First-principles data

Formula, Symmetry, Method, Volume [Å³/atom]
Ti2AlN, P63/mmc, DFT-LDA, 12.6